First-principles data

Within r²SCAN+rVV10, the etch step (*Si)3Si• + CF3I(g) → (*Si)3SiI + CF3(g) (the dangling bond taking I from CF3I) on H/Si(111) at a coverage of one H on every top-layer Si atom (A_cell = 1.15 nm²) (remark: this method missed its lab check on barriers; a barrierless path may exist; semilocal DFT tends to lower or remove radicals' barriers) is found to have an Ea (from the adsorbed state) of 0.26 eV, a TS energy relative to isolated reactants of -0.05 eV, a backward barrier from the surface-bound products of 0.83 eV and an overall activation barrier including desorption (largest uphill energy difference from any state to a later one) of 0.26 eV.

Within rev-vdW-DF2//r²SCAN+rVV10, the reaction O-H* + SiMe2(nBu)(NMe2) → O-SiMe2(nBu)* + HNMe2 (SiMe2(nBu)(NMe2) = butyl(dimethylamino)dimethylsilane) on amorphous SiO2 surface with an OH density of 4.1 nm⁻² (in-plane cell area 1.45 nm²) (remark: r2SCAN+rVV10 missed its lab check on barriers; one patch of a glass that a learned potential made; the slab has a lower form) is found to have an activation barrier relative to the adsorbed state of 0.60 eV and an ETS relative to the separated reactants of -0.57 eV.

Within r²SCAN+rVV10, the reaction Ru(chd)(CO)3 → Ru(chd)(CO)2* + CO* (Ru(chd)(CO)3 = tricarbonyl(1,3-cyclohexadiene)ruthenium) on clean Cu(111) (in-plane cell area 0.88 nm²) (remark: this method missed its lab check on barriers; a lower, reacted state exists) is found to have an activation barrier relative to the adsorbed state of 0.12 eV.

The reaction C3H9OSi* + H* → C3H10OSi at a full inhibitor layer of chlorotrimethylsilane (bound by SiMe3Cl + H* → SiC3H9* + HCl; 2.7 per nm²) on amorphous Al2O3 surface with an OH density of 7.2 nm⁻² (in-plane cell area 1.11 nm²) was studied in ωB97M-V//r²SCAN+rVV10 (remark: r2SCAN+rVV10 missed its lab check on layers' densities and losses; one patch of a glass that a learned potential made; the slab has a lower form), where its activation energy (E_act) equals 0.58 eV, its reaction energy ΔE, products in the adsorbed state equals 0.34 eV, its overall reaction energy to the desorbed, non-interacting products equals 1.46 eV and its product desorption energy equals 1.12 eV.

Within ωB97M-V//r²SCAN+rVV10, the ligand transfer F* + SiBr4 → Br* + SiFBr3, which hands Br to the added Al atom (originally bonded to 5 F) on α-AlF3(01-12) with an added AlF3 monomer (1.92 nm² slab cell) (remark: r2SCAN+rVV10 missed its lab check on barriers; a higher saddle may lie on the way; a lower path may exist; the barrier may be largely the molecule's release from another site) is found to have an Ea from the adsorbed state of 1.41 eV, a transition state energy with respect to the separated reactants of 0.69 eV, a backward barrier from the adsorbed product state of 1.19 eV and a maximum energy climb along the path through desorption, from any state to a later one of 1.41 eV.

Within ωB97M-V//r²SCAN+rVV10, the reaction Si3H8(g) + H* → Si2H5* + SiH4(g) (exchange with a surface group; the molecule's Si atom gives one of its own H atoms to the leaving group, and takes the surface's) at a surface Ge atom next to Si on H-terminated Si(001)-(2×1) (in-plane supercell area 2.36 nm²) (remark: not checked against measurements) is found to have an Ea from the adsorbed state of 1.83 eV, an ETS relative to separated reactants of 1.22 eV, a backward barrier from the adsorbed products of 2.13 eV and an overall barrier height, largest energy difference between any state and a later, higher one, counting desorption of 1.83 eV.

Within RPBE//r²SCAN+rVV10, the etch step (*N)2(*NH)Si(OCH3) + H2O(g) → (*N)2Si(OCH3)(OH)···*NH2 (H2O adding across the Si-N back bond (to *NH)) on β-Si3N4(0001) slab capped with 6.0 NH2/nm² and 6.0 NH/nm² (A_cell = 1.50 nm²) (remark: r2SCAN+rVV10 missed its lab check on barriers) is found to have an Ea (from the adsorbed state) of 2.26 eV, a TS energy relative to isolated reactants of 2.14 eV and a back-reaction barrier of 0.58 eV.

Within rev-vdW-DF2//r²SCAN+rVV10, the etch step (*Ge)2(*GeBr)GeBr + HBr(g) → (*Ge)(*GeBr)GeBr2 + *GeH (HBr breaking the Ge-Ge back bond) on bromine-passivated Ge(100)-2×1 surface with one bromine atom on each dimer atom (A_cell = 1.28 nm²) (remark: r2SCAN+rVV10 missed its lab check on barriers; a higher saddle may lie on the way; a lower path may exist) is found to have an Ea (from the adsorbed state) of 1.55 eV, a TS energy relative to isolated reactants of 1.35 eV, a back-reaction barrier of 0.95 eV and an overall Ea (max. rise from any state to a later state) of 1.55 eV.